DFT results

r²SCAN predicts that Mn substituting for Co at the Σ9 (221)[1-10] symmetric tilt grain boundary in fluorite CoSi2 (0.79 solute atoms per nm²) (remark: a lower, rearranged form isn't counted) has a minimum Mn–Si separation of 2.31 Å, a minimum Mn–Co separation of 2.63 Å, a Bader-analysis charge state of the manganese solute (negative = electrons gained) of 0.05 e and an additional expansion perpendicular to the boundary plane vs. the clean boundary of 0.01 Å.